We ran scalar-relativistic PBE0 on an isolated system of one neutral lanthanum atom and one neutral bismuth atom (different orbitals for different spins, lowest state found) (remark: unlike r2SCAN's) and found that its twice the total spin projection (2S_z) at 0.7 Å is 4.

We ran PBEsol (partly with r2SCAN force constants) + T-matrix and Boltzmann transport on a Li_{i} center in β-silicon nitride (1E20 defects/cc, defect charge +1, free-carrier scattering off) (remark: the same calculation in r2SCAN missed its lab check on dopants that give free carriers; the defect's scattering is probably a little low; this method makes the pure crystal's conductivity far too high; rough, as an atom is too loosely held to be harmonic) and found that its mean phonon relaxation rate due to defect scattering at 2 THz is 0.16 ns⁻¹, its mean phonon relaxation rate due to defect scattering at 3 THz is 61 ns⁻¹, its mean phonon relaxation rate due to defect scattering at 4 THz is 2.9 ns⁻¹, its mean phonon relaxation rate due to defect scattering at 6 THz is 8.5 ns⁻¹, its mean phonon relaxation rate due to defect scattering at 8 THz is 44 ns⁻¹ and its mean phonon relaxation rate due to defect scattering at 12 THz is 10 ns⁻¹.

When one impact of a neutral 5 eV H atom on Si(100)-(2×1), with one Br on each dimer atom (incident along the normal, aimed at a point 0.1 Å from the highest Si atom, on a line that passes 0.77 Å from Br 2.1 Å above the top and 0.10 Å from Si at the top, slab at 0 K, at the moment of the greatest force on the projectile) is calculated with DFT (r2SCAN) (remark: not checked against measurements; one trajectory, not a mean), the potential energy change ΔE_pot from the resting slab and far-off projectile is 4.04 eV.

When the aqueous conversion of [Si(C6H5O3)(OH)4]⁻ (trigonal bipyramidal, singlet, ligand bound by 1 phenolic O) to [SiO(C6H5O3)(OH)2]⁻ (tetrahedral, singlet, ligand bound by 1 phenolic O) (balanced by liquid water; ligand, in any protonation state: maltolate) is calculated with r2SCAN-D4/SMD//B3LYP-D4 with no outer waters (remark: not checked against measurements), the standard Gibbs energy change (ΔG°, 25 °C) is 7.6 kJ/mol.

We ran r2SCAN molecular dynamics on the recoil ejection of F from the surface of Si0.5Ge0.5(100)-(2×1), with one H on each dimer atom, then modified (added HF: 0.8 per nm²) (kick along the outward normal to the F atom, which has 1 F-Si bond to the surface and lies 0.76 Å below the highest atom, 1.22 nm² cell at 0 K, one trajectory after a recoil of 8.212 eV) and found that its perpendicular kinetic energy E⊥ of F at 64.56 fs is 1.07 eV and its perpendicular kinetic energy E⊥ of F at 81.06 fs is 0.93 eV.

We ran rev-vdW-DF2//r2SCAN+rVV10 on SiH3(NEt2) adsorbed on amorphous HfO2 with 6.7 OH per nm² (associative (non-dissociative) adsorption at 0.84 nm⁻²) (remark: not checked against measurements; one small patch, and a learned potential made the glass) and found that its adsorption energy, defined as E(adsorbate/surface) − E(surface) − E(free adsorbate) is -0.87 eV.

We ran r2SCAN+rVV10//rev-vdW-DF2 on Br loss from adsorbed MoNBr to give MoN* and Br* on β-Mo2N(001) with Mo/N termination (remark: the same calculation in rev-vdW-DF2 missed its lab check; the saddle has no imaginary mode on a rigid slab) and found that its energy barrier for the surface reaction from the adsorbed initial state is 0.79 eV.

We ran r2SCAN+rVV10 on rescaled r2SCAN geometries on H trapped at a vacancy in cubic aluminum (Fm-3m, No. 225) (vacancies in thermal equilibrium, H2 partial pressure of 1 bar, neglecting compound formation) (remark: not checked against measurements) and found that its log10 of the equilibrium concentration of dissolved H in atoms per host atom at 100 °C is -18.3, its log10 of the equilibrium concentration of dissolved H in atoms per host atom at 400 °C is -11.3 and its log10 of the equilibrium concentration of dissolved H in atoms per host atom at 800 °C is -8.0.

When a Co_{Mg} center in periclase (magnesium oxide) (neutral charge state, spin magnetic moment 3 μB) is calculated with DFT (r2SCAN), the isotropic on-site force constant of Co is 11.7 eV/Å².

We ran DFT (LDA) on a periodically repeated stack of (001)-oriented TiO2 and SiO2 layers on a common anatase lattice (1 and 1 cation planes in turn, stress-free, space group I-4m2, the ideal anatase cell's axes a ≤ b, single domain at 0 K and fixed strain) (remark: the same calculation in r2SCAN+rVV10 missed its lab check) and found that its avg. static dielectric constant κ is 13.9, its ε⊥(ω = 0) normal to the layers is 11.7, its static dielectric constant ε0 in the a direction is 14.9, its b-axis static dielectric constant is 14.9 and its static dielectric constant along c is 11.7.

We ran r2SCAN-D4//ωB97M-V on the gas-phase reaction Sc(acac)3 → Sc(CH3C(O)CHC(CH2)O)(acac) + Hacac (Hacac: acetylacetone (enol), acac: acetylacetonate) (remark: the same calculation in ωB97M-V missed its lab check on main-group barriers; the saddle lies below the separated products) and found that its activation enthalpy of an individual reaction step at 298 K is 167.2 kJ/mol.

We ran ωB97X-D3(BJ) on gaseous Ru(allyl)I(CO)2⁻ (doublet, anion of: (allyl)dicarbonyliodoruthenium) and found that its Hirshfeld partial charge on ruthenium is 0.20 e, its stockholder (Hirshfeld) charge of the coordinated allyl is -0.33 e, its Hirshfeld partial charge on iodine is -0.47 e, its charge per CO ligand (Hirshfeld) is -0.20 e, its spin population (Hirshfeld) of the ruthenium atom is 0.74 and its Hirshfeld spin population on the allyl ligand is 0.08.

We ran DFT-PBEsol on Ge-substituted Pbca ZrO2 (antipolar orthorhombic), Ge/(all cations) = 6.25% (εxx = εyy = -1% referred to the polar phase's (111) plane, this phase's own lowest-energy orientation, one SQS realization, Zr30Ge2O64) (remark: not checked against measurements) and found that its energy difference from the polar Pca2_1 film, E − E_film(Pca2_1) is 4.5 meV per formula unit.

We ran B2GP-PLYP-D3(BJ)//ωB97X-D3(BJ) on the gas-phase electron-impact dissociative ionization e + COBr2 → CBr2⁺ + O + 2e (remark: not checked against measurements) and found that its thermochemical threshold Eth(0 K) is 15.93 eV.

We ran ωB97M-V//ωB97X-D3(BJ) on the gas-phase dissociation MoO2EtCl⁻ → Mo(O)EtCl⁻ (rearranged) + O (remark: not checked against measurements; unsure, as CCSD(T) disagrees) and found that its 0 K dissociation energy is 6.00 eV.

We ran HSE06 (partly with r2SCAN force constants) + T-matrix and Boltzmann transport on W on B's site in cubic BAs (F-43m) (charge -1, W relaxed off the site, like an interstitial beside a vacancy, no free-carrier scattering, 1e20 defects/cm³) (remark: the same calculation in r2SCAN missed its lab check on dopants that give free carriers; rough, as its electronic state depends on the k-points; rough, as it relaxed to another structure than r2SCAN's; that move may be an artifact of one k-point) and found that its lattice thermal conductivity reduction at 300 K is 96 % and its Δ(1/κ) at 300 K is 13 m K/kW.

When the gas-phase dissociation Ni(CO)3(thf)⁺ → Ni(CO)3 + THF⁺ (thf: tetrahydrofuran) is calculated with ωB97M-V//ωB97X-D3(BJ) (remark: not checked against measurements; the double hybrid and the other functionals disagree), the 0 K dissociation energy is 3.13 eV.

We ran r2SCAN+rVV10 on the reaction O(surface) + F2(g) → 2 F(surface) + 1/2 O2(g) on initially clean rutile TiO2(110) with 2.6 O atoms per nm² each replaced by 2 F atoms (surface unit cell of 1.15 nm²) (remark: not checked against measurements; sensitive to the slab's thickness) and found that its mean energy of reaction for building up this coverage from zero is -5.00 eV.

When H2O adsorbed on a full inhibitor layer of (dimethylamino)trimethylsilane (bound by SiMe3(NMe2) → SiC5H14N* + ½ H2; 2.0 per nm²) on bare W(110) (1.48 nm² cell) is calculated with transition-state theory on r2SCAN+rVV10 (remark: this method missed its lab check on layers' densities and losses), the common logarithm of k_des in s⁻¹ for the molecularly adsorbed species leaving intact at 150 °C is 12.6.

We ran r2SCAN+rVV10 on Hf0.5Zr0.5O2, antipolar o-phase (Pbca), Sn on 6.25% of cation sites, 3.12% of O sites vacant and uncompensated (zero pressure, one Hf15Zr15Sn2O62 SQS) (remark: not checked against measurements) and found that its shortest edge length of the pseudo-cubic unit cell is 4.992 Å, its intermediate axis length of the pseudocubic unit cell is 5.089 Å and its longest pseudocubic lattice constant is 5.247 Å.

When a Ga atom (bonded to 4 O; 3.13 Å from the defect) at interstitial H (charge -1; as H on metal; nearest metals In at 1.9 Å, In at 1.9 Å, Zn at 2.9 Å, Ga at 3.1 Å and Zn at 3.7 Å) in melt-quenched amorphous InGaZnO4 (quench rate 270 K/ps) is calculated with DFT (r2SCAN) (remark: not checked against measurements; a learned potential made the glass; usually not the lowest form at this charge; without the cell's charged background, about 0.2 eV higher per unit of positive charge; with the core hole its sign may differ), the initial-state Ga 1s binding energy relative to the average for gallium in the defect-free film is 0.09 eV and the initial-state Ga 1s core-level binding energy shift relative to the same atom in the defect-free structure is -0.29 eV.

We ran PBE0-D3(BJ) on the gas-phase reaction MoOF3 → MoF3 + O (remark: not checked against measurements) and found that its reaction enthalpy for bond cleavage at 298 K is 563.7 kJ/mol and its ΔS(298 K, 1 bar) for the reaction is 124 J/(mol K).

We ran PBEsol on r2SCAN geometries on an added Cu atom in a-MgAl2O4 (EF − E_VBM = Eg/2) (remark: not checked against measurements; a learned potential made the glass) and found that its most stable charge state is 1 e.

When the reaction CHNH* → CNH* + H* on Si-terminated Mo5Si3(110) is calculated with rev-vdW-DF2 (remark: the barrier may be too low, as DFT didn't follow the whole path; a much lower path may exist), the length of the breaking C-H bond in the transition state is 1.84 Å, the magnitude of the TS imaginary frequency with the slab atoms held fixed is 110 cm^-1, the Q_ads^TS (Bader, net) is -0.52 e and the ZPE(TS) − ZPE(reactant state) is -0.20 eV.